Formula; Symmetry; Functional; Calculated E_gap (HOMO-LUMO) [eV]
monoclinic Ba19LaAu8Bi4; #12; HSE; 0.000